Computed values

We ran DFT-HSE06 on the (101) surface of Hf5AlPb2 (I4/mcm) (12.3 Å film) and found that its work function is 3.7 eV.
When a tin-for-vanadium substitution (Sn_V) in Rb2CuVS4 (Fddd, No. 70) (1 in 4) is calculated with DFT-HSE06, the calculated maximum gap around the Fermi energy is 1.923 eV, the calculated HOMO-LUMO gap is 0.000 eV, the total spin magnetic moment of the cell is 1 Bohr magnetons and the highest spin magnetic moment among all atomic sites is 0.185 Bohr magnetons.
When a (010) film of Al5P3As2 (about 8 Å thick ({110} on the underlying cubic axes)) is calculated with DFT-PBEsol, the E_vac − E_CBM is 4.4 eV.
We ran DFT-HSE06 on Ga substituting for Mg in wolframite-type MgMoO4 (P2/c) (1 in 4) (remark: doubtful: it includes the strain energy of another functional's geometry) and found that its ΔE_sub is 2.9 eV.
We ran SevenNet-0 (machine-learned potential) on Pt4ZnCd2Al (Fmm2, No. 42) and found that its atomic volume is 16 Å³/atom.
When the (11-20) surface of FeIr2 (P-3m1) (6.7 Å film) is calculated with DFT-PBEsol, the surface energy γ is 3.1 J/m².
We ran DSH on Br substituting for I (site 3 of 3) in NbOI3 (C2) (16.7% Br) and found that its calculated maximum gap around the Fermi energy is 1.942 eV and its calculated HOMO-LUMO gap is 1.942 eV.
We ran DFT (LDA) on a (100)-oriented Mn2Hg5 surface (P4/mbm, No. 127) (14.6 Å film) (remark: doubtful: it includes the strain energy of another functional's geometry) and found that its surface energy γ is 1.6 J/m².
When SrNbIr (P4/nmm, No. 129) is calculated with DFT-r2SCAN, the heat of formation is -0.4 eV/atom.
When a sheet of HfZrV2Se8 (C2/m) (2 layers) is calculated with r2SCAN+D3(BJ), the avg. NN distance rNN is 2.562 Å, the geometric thickness (center to center of the outermost atoms) is 9.370 Å and the mean interlayer spacing ⟨d⟩ is 6.148 Å.
We ran GFN1-xTB (tight binding) on InGaAl4As6 (Cm, No. 8) and found that its atomic volume is 23 Å³/atom.
When a calcium-for-barium substitution (Ca_Ba) (9-fold site) in Ba3Hf2O7 (I4/mmm, No. 139) (1 in 6) is calculated with SOGGA11 (remark: doubtful: it includes the strain energy of another functional's geometry), the ΔE_sub is 0.1 eV.
When CsNaCdO2 (C2/c, No. 15) is calculated with SevenNet-0 (machine-learned potential), the atomic volume is 20 Å³/atom.
When the (11-20) surface of RbCrSe2 (R3m) (7.6 Å film) is calculated with BLYP, the highest spin magnetic moment among all atomic sites is 3.322 Bohr magnetons.
When a (110)-oriented MgHf2Zr surface (P4mm, No. 99) (6.6 Å film) is calculated with r2SCAN+SOC, the calculated band gap is 0.0 eV.
We ran HISS on Au6Cu2Ga (C2/m, No. 12) and found that its electronic density of states near the Fermi level (within about 0.4 eV) is 0.219 states/eV per atom.